First-principles data

DFT-r2SCAN run on Au1 Pd6 Sb1 (space group P-6m2) finished: electrons per atom (filled shells, Sb 5p) = 3.0, band centre from the Fermi level (filled shells, Sb 5p) = -4.72 eV
DFT-r2SCAN run on In1 Mn1 Pt1 Rh1 (space group I-4m2) finished: electrons per atom (filled shells, In 5s) = 1.2, band centre from the Fermi level (filled shells, In 5s) = -6.82 eV, electrons per atom (filled shells, In 5p) = 2.3, band centre from the Fermi level (filled shells, In 5p) = -4.07 eV
DFT-r2SCAN run on Co1 Sn2 Y1 (space group Immm) finished: electrons per atom (filled shells, Y 4d) = 2.2, band centre from the Fermi level (filled shells, Y 4d) = -2.32 eV, electrons per atom (filled shells, Co 3d) = 8.1, band centre from the Fermi level (filled shells, Co 3d) = -1.26 eV, electrons per atom (filled shells, Sn 5s) = 1.4, band centre from the Fermi level (filled shells, Sn 5s) = -7.63 eV
DFT-r2SCAN run on Ir1 La2 Rh3 Sn4 (space group P-4m2) finished: electrons per atom (filled shells, Ir 5d) = 8.1, band centre from the Fermi level (filled shells, Ir 5d) = -2.68 eV, electrons per atom (filled shells, Sn 5s) = 1.3, band centre from the Fermi level (filled shells, Sn 5s) = -7.95 eV, electrons per atom (filled shells, Sn 5p) = 2.6, band centre from the Fermi level (filled shells, Sn 5p) = -3.17 eV
DFT-r2SCAN run on C3 Ga3 Sc2 V4 (space group C2/c) finished: electrons per atom (filled shells, Sc 3d) = 1.9, band centre from the Fermi level (filled shells, Sc 3d) = -2.56 eV, electrons per atom (filled shells, V 3d) = 3.8, band centre from the Fermi level (filled shells, V 3d) = -2.59 eV, electrons per atom (filled shells, Ga 4s) = 1.1, band centre from the Fermi level (filled shells, Ga 4s) = -7.10 eV
r2SCAN+rVV10 run on C10H10OS (space group P-1) finished: electrons per atom (filled shells, S 3p) = 4.0, band centre from the valence band top (filled shells, S 3p) = -2.01 eV
DFT-r2SCAN run on Al1 Ir4 La2 Si3 (space group P-4m2) finished: electrons per atom (filled shells, Al 3p) = 2.0, band centre from the Fermi level (filled shells, Al 3p) = -4.11 eV, electrons per atom (filled shells, Si 3p) = 2.8, band centre from the Fermi level (filled shells, Si 3p) = -4.11 eV
DFT-r2SCAN run on Al1 Co4 Fe1 (space group C2/m) finished: electrons per atom (filled shells, Fe 3d) = 6.7, band centre from the Fermi level (filled shells, Fe 3d) = -3.31 eV, electrons per atom (filled shells, Co 3d) = 7.8, band centre from the Fermi level (filled shells, Co 3d) = -2.91 eV, electrons per atom (filled shells, Al 3p) = 2.7, band centre from the Fermi level (filled shells, Al 3p) = -4.29 eV
r2SCAN+U run on Ba2Cu2SbO6 (space group C2/m) finished: electrons per atom (filled shells, Sb 5p) = 1.1, band centre from the Fermi level (filled shells, Sb 5p) = -5.77 eV, electrons per atom (filled shells, O 2p) = 5.2, band centre from the Fermi level (filled shells, O 2p) = -3.36 eV
DFT-r2SCAN run on Mg2Pt2Al (space group C2/c) finished: electrons per atom (filled shells, Pt 5d) = 9.3, band centre from the Fermi level (filled shells, Pt 5d) = -3.74 eV, electrons per atom (filled shells, Al 3p) = 2.6, band centre from the Fermi level (filled shells, Al 3p) = -3.71 eV
DFT-r2SCAN run on C2 Y3 (space group R-3c) finished: electrons per atom (filled shells, Y 4d) = 1.9, electrons per atom (filled shells, C 2p) = 3.4, band centre from the Fermi level (filled shells, C 2p) = -1.89 eV
r2SCAN+U run on SrCa7Mn6Al2O20 (space group P1) finished: electrons per atom (filled shells, Mn 3d) = 4.9, band centre from the valence band top (filled shells, Mn 3d) = -3.68 eV, electrons per atom (filled shells, Al 3p) = 0.8, band centre from the valence band top (filled shells, Al 3p) = -3.61 eV, electrons per atom (filled shells, O 2p) = 5.2, band centre from the valence band top (filled shells, O 2p) = -2.86 eV
r2SCAN+rVV10 run on NaPuBr4 (space group C2/m) finished: electrons per atom (filled shells, Pu 6d) = 1.8, electrons per atom (filled shells, Pu 5f) = 5.3, band centre from the valence band top (filled shells, Pu 5f) = -0.51 eV, electrons per atom (filled shells, Br 4p) = 5.4, band centre from the valence band top (filled shells, Br 4p) = -2.65 eV
r2SCAN+U run on F2 Mn3 O4 (space group C2/m) finished: electrons per atom (filled shells, Mn 3d) = 4.8, band centre from the valence band top (filled shells, Mn 3d) = -3.66 eV, electrons per atom (filled shells, O 2p) = 5.0, band centre from the valence band top (filled shells, O 2p) = -2.97 eV, electrons per atom (filled shells, F 2p) = 5.7, band centre from the valence band top (filled shells, F 2p) = -4.89 eV
r2SCAN+rVV10 run on YMnInTe3 (space group P21/m) finished: electrons per atom (filled shells, Te 5s) = 1.8, band centre from the valence band top (filled shells, Te 5s) = -11.17 eV, electrons per atom (filled shells, Te 5p) = 4.6, band centre from the valence band top (filled shells, Te 5p) = -2.67 eV
DFT-r2SCAN run on As4 Ni4 V1 Zr2 (space group Pm) finished: electrons per atom (filled shells, As 4s) = 1.6, band centre from the Fermi level (filled shells, As 4s) = -12.19 eV, electrons per atom (filled shells, As 4p) = 3.8, band centre from the Fermi level (filled shells, As 4p) = -4.42 eV
r2SCAN+rVV10 run on C16H20CaO12P2 (space group P-1) finished: electrons per atom (filled shells, H 1s) = 0.6, band centre from the valence band top (filled shells, H 1s) = -5.62 eV, electrons per atom (filled shells, C 2p) = 2.8, band centre from the valence band top (filled shells, C 2p) = -4.20 eV, electrons per atom (filled shells, P 3p) = 1.2, band centre from the valence band top (filled shells, P 3p) = -5.41 eV
r2SCAN+rVV10 run on K2LiSbBr6 (space group R-3) finished: electrons per atom (filled shells, K 3p) = 6.0, band centre from the valence band top (filled shells, K 3p) = -12.70 eV, electrons per atom (filled shells, Sb 5s) = 2.0, band centre from the valence band top (filled shells, Sb 5s) = -7.46 eV, electrons per atom (filled shells, Sb 5p) = 2.1, electrons per atom (filled shells, Br 4p) = 5.5
DFT-r2SCAN run on Ho1 P1 S1 (space group Pnma) finished: electrons per atom (filled shells, Ho 5d) = 2.0, electrons per atom (filled shells, P 3p) = 3.5, electrons per atom (filled shells, S 3p) = 4.7, band centre from the valence band top (filled shells, S 3p) = -2.90 eV
r2SCAN+rVV10 run on C10H8N2Se (space group P-1) finished: electrons per atom (filled shells, C 2p) = 2.8, band centre from the valence band top (filled shells, C 2p) = -5.10 eV, electrons per atom (filled shells, H 1s) = 0.7, band centre from the valence band top (filled shells, H 1s) = -6.12 eV, electrons per atom (filled shells, N 2p) = 3.6, band centre from the valence band top (filled shells, N 2p) = -3.58 eV
DFT-r2SCAN run on S6 Sc1 Y3 (space group Pnnm) finished: electrons per atom (filled shells, Y 4d) = 1.8, electrons per atom (filled shells, Sc 3d) = 1.6, electrons per atom (filled shells, S 3p) = 4.8, band centre from the valence band top (filled shells, S 3p) = -2.48 eV
DFT-r2SCAN run on Al2 Ca3 In4 (space group C2/m) finished: electrons per atom (filled shells, In 5s) = 1.2, band centre from the Fermi level (filled shells, In 5s) = -6.04 eV, electrons per atom (filled shells, In 5p) = 2.6, band centre from the Fermi level (filled shells, In 5p) = -2.46 eV, electrons per atom (filled shells, Al 3p) = 2.5, band centre from the Fermi level (filled shells, Al 3p) = -2.68 eV
DFT-r2SCAN run on rubidium zinc phosphate (space group P21) finished: electrons per atom (filled shells, Rb 4p) = 6.0, band centre from the valence band top (filled shells, Rb 4p) = -8.73 eV, electrons per atom (filled shells, Zn 3d) = 9.9, band centre from the valence band top (filled shells, Zn 3d) = -4.00 eV, electrons per atom (filled shells, P 3p) = 1.1, band centre from the valence band top (filled shells, P 3p) = -4.95 eV
r2SCAN+rVV10 run on Pd1 Se2 Tl2 (space group Pbam) finished: electrons per atom (filled shells, Tl 6s) = 1.8, band centre from the Fermi level (filled shells, Tl 6s) = -5.50 eV, electrons per atom (filled shells, Tl 6p) = 1.1, electrons per atom (filled shells, Pd 4d) = 9.0, band centre from the Fermi level (filled shells, Pd 4d) = -3.41 eV, electrons per atom (filled shells, Se 4p) = 4.4
DFT-r2SCAN run on Co3 Ni3 Si2 (space group R3m) finished: electrons per atom (filled shells, Co 3d) = 7.9, band centre from the Fermi level (filled shells, Co 3d) = -2.73 eV, electrons per atom (filled shells, Ni 3d) = 8.8, band centre from the Fermi level (filled shells, Ni 3d) = -2.49 eV, electrons per atom (filled shells, Si 3p) = 3.2, band centre from the Fermi level (filled shells, Si 3p) = -5.07 eV
DFT-r2SCAN run on Co3 Hf2 Mo1 (space group P63/mmc) finished: electrons per atom (filled shells, Hf 5d) = 3.1, band centre from the Fermi level (filled shells, Hf 5d) = -2.41 eV, electrons per atom (filled shells, Mo 4d) = 5.5, band centre from the Fermi level (filled shells, Mo 4d) = -2.52 eV, electrons per atom (filled shells, Co 3d) = 7.7, band centre from the Fermi level (filled shells, Co 3d) = -2.41 eV
r2SCAN+U+rVV10 run on C4H12Co2N2O8P2 (space group P-1) finished: electrons per atom (filled shells, C 2p) = 2.8, band centre from the valence band top (filled shells, C 2p) = -5.76 eV, electrons per atom (filled shells, P 3p) = 1.1, band centre from the valence band top (filled shells, P 3p) = -5.47 eV, electrons per atom (filled shells, O 2p) = 5.1, band centre from the valence band top (filled shells, O 2p) = -3.32 eV
DFT-r2SCAN run on As2 Bi2 Pd7 Sb1 (space group I4/mmm) finished: electrons per atom (filled shells, Sb 5s) = 1.6, band centre from the Fermi level (filled shells, Sb 5s) = -10.05 eV, electrons per atom (filled shells, Sb 5p) = 3.2, band centre from the Fermi level (filled shells, Sb 5p) = -4.77 eV, electrons per atom (filled shells, As 4s) = 1.7, band centre from the Fermi level (filled shells, As 4s) = -11.65 eV
r2SCAN+rVV10 run on C28H34N8O4Se2 (space group P-1) finished: electrons per atom (filled shells, C 2p) = 2.6, band centre from the valence band top (filled shells, C 2p) = -5.19 eV, electrons per atom (filled shells, H 1s) = 0.7, band centre from the valence band top (filled shells, H 1s) = -5.23 eV, electrons per atom (filled shells, O 2p) = 4.6, band centre from the valence band top (filled shells, O 2p) = -3.53 eV
r2SCAN+rVV10 run on Ce2 Cs2 Se6 Sn1 (space group C2/m) finished: electrons per atom (filled shells, Cs 5p) = 6.0, band centre from the valence band top (filled shells, Cs 5p) = -8.57 eV, electrons per atom (filled shells, Ce 5d) = 2.1, electrons per atom (filled shells, Ce 4f) = 1.0, band centre from the valence band top (filled shells, Ce 4f) = -1.11 eV, electrons per atom (filled shells, Sn 5s) = 1.9
DFT-r2SCAN run on Au2 C1 N1 Ta4 (space group P-3m1) finished: electrons per atom (filled shells, Ta 5d) = 3.7, band centre from the Fermi level (filled shells, Ta 5d) = -3.37 eV, electrons per atom (filled shells, Au 5d) = 9.5, band centre from the Fermi level (filled shells, Au 5d) = -4.99 eV, electrons per atom (filled shells, C 2p) = 3.3, band centre from the Fermi level (filled shells, C 2p) = -5.14 eV
DFT-r2SCAN run on Ga1 In1 Rh1 (space group Pnma) finished: electrons per atom (filled shells, Ga 4s) = 1.0, band centre from the Fermi level (filled shells, Ga 4s) = -6.85 eV, electrons per atom (filled shells, Ga 4p) = 2.1, band centre from the Fermi level (filled shells, Ga 4p) = -3.93 eV